Simulation summary

- the reaction SiHBr2* → SiHBr* + Br* on Si-terminated hexagonal MoSi2(10-11): harmonic transition-state theory on RPBE//rev-vdW-DF2 (remark: the surface itself rearranges; a bond is so stretched that an adsorbate may be little more than its pieces; the path may not begin at the reactant's pose) log10 of the forward rate constant in s⁻¹ (200 °C) 9.4, log10 of the forward rate constant in s⁻¹ (300 °C) 10.0, log10 of the forward rate constant in s⁻¹ (400 °C) 10.4
- TiSi₂(131) surface step SiF₂N(CH₃)₂(ad) → SiFN(CH₃)₂(ad) + F(ad) (Strukturbericht C54, Si/Ti-terminated, cell edges a < b < c): harmonic transition-state theory on r2SCAN+rVV10//rev-vdW-DF2 (remark: the same calculation in rev-vdW-DF2 missed its lab check on barriers) log10 of the forward rate constant in s⁻¹ (200 °C) 11.7, log10 of the forward rate constant in s⁻¹ (300 °C) 11.9, log10 of the forward rate constant in s⁻¹ (400 °C) 12.0, log10 of the backward rate constant in s⁻¹ (300 °C, per site at unit coverages) 8.0
- the reaction Ru(dmbd)(CO)* → Ru(dmbd)* + CO* on Al/Ru-terminated RuAl(110), dmbd: 2,3-dimethylbutadiene: harmonic transition-state theory on r2SCAN+rVV10//rev-vdW-DF2 (remark: the same calculation in rev-vdW-DF2 missed its lab check on barriers; the slab's lower magnetic state isn't used) log10 of the forward rate constant in s⁻¹ (200 °C) 9.0, log10 of the forward rate constant in s⁻¹ (300 °C) 9.9, log10 of the forward rate constant in s⁻¹ (400 °C) 10.5, log10 of the backward rate constant in s⁻¹ (300 °C, per site at unit coverages) 8.7
- SiH₃N(CH₃)₂* → SiH₂N(CH₃)₂* + H* over Si-terminated NiSi₂(111) in the presence of 1.7 PF₃ per nm², 1.15 nm² cell: harmonic transition-state theory on RPBE//rev-vdW-DF2 (remark: an adsorbed state may be short-lived; the barrier may be too high, as the path starts above the reactants' lowest state; the saddle has no imaginary mode on a rigid slab; may be too fast, as any rise to the separated fragments isn't counted) log10 of the forward rate constant in s⁻¹ (200 °C) 7.2, log10 of the forward rate constant in s⁻¹ (300 °C) 8.1, log10 of the forward rate constant in s⁻¹ (400 °C) 8.6
- the reaction HCHO* → HCO* + H* on Ir(111) precovered with 2.9 PF3 per nm², 1.03 nm² cell: harmonic transition-state theory on rev-vdW-DF2 (remark: this method missed its lab check on clean surfaces' barriers; the saddle is mainly another motion than the bond's breaking) log10 of the forward rate constant in s⁻¹ (200 °C) 12.1, log10 of the forward rate constant in s⁻¹ (300 °C) 12.2, log10 of the forward rate constant in s⁻¹ (400 °C) 12.3, log10 of the backward rate constant in s⁻¹ (300 °C, per site at unit coverages) 5.6
- reaction Zr(CH3O)(MeCp)* → Zr(CH3O)* + (MeCp)* on Si-terminated ZrSi2(021) (axes c < a < b): harmonic transition-state theory on RPBE//rev-vdW-DF2 (remark: close to its periodic image, so may depend on the cell's size; the barrier may be too low, as DFT didn't follow the whole path; a much lower path may exist) log10 of the forward rate constant in s⁻¹ (200 °C) -3.6, log10 of the forward rate constant in s⁻¹ (300 °C) -0.5, log10 of the forward rate constant in s⁻¹ (400 °C) 1.7, log10 of the backward rate constant in s⁻¹ (300 °C, per site at unit coverages) 5.4
- reaction CH₂CHCH* + O* → CH₂CHC* + OH* on the Pt(111) surface: harmonic transition-state theory on RPBE//rev-vdW-DF2 log10 of the forward rate constant in s⁻¹ (200 °C, per site at unit coverages) -0.1, log10 of the forward rate constant in s⁻¹ (300 °C, per site at unit coverages) 2.3, log10 of the forward rate constant in s⁻¹ (400 °C, per site at unit coverages) 4.0, log10 of the backward rate constant in s⁻¹ (300 °C, per site at unit coverages) 0.7
- reaction Al(CH3CH(CH2)CH3)3* → Al(CH3CH(CH2)CH3)2* + CH3CH(CH2)CH3* on Al/Sc-terminated Al3Sc(111) precovered with 2.0 Me-amd per nm², 2.03 nm² cell, Me-amd: N,N'-dimethylacetamidinate: harmonic transition-state theory on RPBE//rev-vdW-DF2 (remark: the layer rearranges into a higher form than its reference, and a lower one may exist; may be too fast, as any rise to the separated fragments isn't counted; the reactant is unbound in this method, so this means little) log10 of the forward rate constant in s⁻¹ (200 °C) 2.6, log10 of the forward rate constant in s⁻¹ (300 °C) 4.2, log10 of the forward rate constant in s⁻¹ (400 °C) 5.3
- reaction Al(CH3)(Cp)* → Al(CH3)* + (Cp)* on Al/Ir-terminated IrAl(110): harmonic transition-state theory on r2SCAN+rVV10//rev-vdW-DF2 (remark: the same calculation in rev-vdW-DF2 missed its lab check on barriers; an adsorbate's ring lies on the surface, and has nearly left its metal) log10 of the forward rate constant in s⁻¹ (200 °C) 7.8, log10 of the forward rate constant in s⁻¹ (300 °C) 8.8, log10 of the forward rate constant in s⁻¹ (400 °C) 9.5
- the reaction ZrCp2Cl2* → ZrCp2Cl* + Cl* on Al-terminated D023-ZrAl3(110): harmonic transition-state theory on r2SCAN+rVV10//rev-vdW-DF2 (remark: the same calculation in rev-vdW-DF2 missed its lab check on barriers; the barrier may be too low, as DFT didn't follow the whole path) log10 of the forward rate constant in s⁻¹ (200 °C) 7.2, log10 of the forward rate constant in s⁻¹ (300 °C) 8.0, log10 of the forward rate constant in s⁻¹ (400 °C) 8.6, log10 of the backward rate constant in s⁻¹ (300 °C, per site at unit coverages) 3.9, log10 of the reaction probability per collision from the gas (300 °C) -0.7
- reaction Rh(acac)(cod)* + O* → Rh(cyclo[CH2CH2CHCHCH2CHCHCH])(acac)* + OH* on Rh(211), acac: acetylacetonate, cod: 1,5-cyclooctadiene: harmonic transition-state theory on r2SCAN+rVV10//rev-vdW-DF2 (remark: the same calculation in rev-vdW-DF2 missed its lab check on barriers; the barrier may be far too high, as the path may not begin at the reactant's lowest pose; the slab's lower magnetic state isn't used) log10 of the forward rate constant in s⁻¹ (200 °C, per site at unit coverages) -3.5, log10 of the forward rate constant in s⁻¹ (300 °C, per site at unit coverages) -0.6, log10 of the forward rate constant in s⁻¹ (400 °C, per site at unit coverages) 1.5
- SiH₂I₂* → SiHI₂* + H* on Si-terminated RhSi(011) (MnP type, b < a < c) with 10.1 F nm⁻² preadsorbed, 1.58 nm² cell: harmonic transition-state theory on optB88-vdW//rev-vdW-DF2 (remark: the same calculation in rev-vdW-DF2 missed its lab check on clean surfaces' barriers; the surface itself rearranges; the layer rearranges into a lower form than its reference; the layer has a lower arrangement that the search missed; the barrier may be too high, as the path starts above the reactants' lowest state; counts from the reactant's rearranged layer; the top may be too high, as its layer is in a higher form than the reactant's; may include a further rebuilding of the surface) log10 of the forward rate constant in s⁻¹ (200 °C) -9.4, log10 of the forward rate constant in s⁻¹ (300 °C) -5.6, log10 of the forward rate constant in s⁻¹ (400 °C) -2.9
- reaction Ru(MeCp)2* → Ru(MeCp)* + (MeCp)* on Ru(0001) precovered with 7.5 O per nm², 1.59 nm² cell: harmonic transition-state theory on RPBE//rev-vdW-DF2 (remark: DFT didn't follow the whole path; may be too fast, as any rise to the separated fragments isn't counted; the reactant is unbound in this method, so this means little) log10 of the forward rate constant in s⁻¹ (200 °C) -8.7, log10 of the forward rate constant in s⁻¹ (300 °C) -4.9, log10 of the forward rate constant in s⁻¹ (400 °C) -2.2
- H transfer from H₂O₂* to hfac* to form Hhfac* and OOH* on the Cu(111) surface, Hhfac: hexafluoroacetylacetone (enol), hfac: hexafluoroacetylacetonate: harmonic transition-state theory on rev-vdW-DF2 (remark: this method missed its lab check on barriers; a lower minimum lies just before the saddle) log10 of the forward rate constant in s⁻¹ (200 °C, per site at unit coverages) 11.3, log10 of the forward rate constant in s⁻¹ (300 °C, per site at unit coverages) 11.2, log10 of the forward rate constant in s⁻¹ (400 °C, per site at unit coverages) 11.0
- CH₃CH(CH₂)NCHCH(ads) → CH₃CH(CH)NCHCH(ads) + H(ads) on NiSi(010) (Ni/Si termination, b < a < c): harmonic transition-state theory on optB88-vdW//rev-vdW-DF2 (remark: the same calculation in rev-vdW-DF2 missed its lab check on barriers) log10 of the forward rate constant in s⁻¹ (200 °C) 0.4, log10 of the forward rate constant in s⁻¹ (300 °C) 2.6, log10 of the forward rate constant in s⁻¹ (400 °C) 4.2, log10 of the backward rate constant in s⁻¹ (300 °C, per site at unit coverages) 6.3
- MoOI(ads) → MoO(ads) + I(ads) on Si-terminated Mo₅Si₃(110): harmonic transition-state theory on r2SCAN+rVV10//rev-vdW-DF2 (remark: the same calculation in rev-vdW-DF2 missed its lab check on barriers) log10 of the forward rate constant in s⁻¹ (200 °C) -5.4, log10 of the forward rate constant in s⁻¹ (300 °C) -2.2, log10 of the forward rate constant in s⁻¹ (400 °C) 0.1, log10 of the backward rate constant in s⁻¹ (300 °C, per site at unit coverages) 0.8